DFT results

N vacancy with added Cl near the interface of Si3N4 on the polar faces of Al0.25Ga0.75N, 1.2 Å inside a-Si3N4, from interface 1, the metal face (0001) of Al0.25Ga0.75N against Si3N4 | r²SCAN (remark: one site in one model; a metastable level in HSE06; the same calculation in HSE06 missed its lab check) | transition level above valence band of Al0.25Ga0.75N (+2/+1): 2.88 eV
Ga replacing Si near the interface of SiO2 on the polar Al0.25Ga0.75N surfaces, 1.2 Å into amorphous SiO2 from interface 2 (N face, (000-1), of Al0.25Ga0.75N), site bonded to 1 N + 3 O | HSE (remark: one site in one model; includes a wider rearrangement of the stack; involves a charge at which the stack's own anions bond to each other; this method missed its lab check) | transition level above valence band of Al0.25Ga0.75N (+1/-1): 1.47 eV | transition level below conduction band of Al0.25Ga0.75N (+1/-1): 2.25 eV | transition level above valence band of amorphous SiO2 (+1/-1): 2.33 eV | transition level below conduction band of amorphous SiO2 (+1/-1): 5.14 eV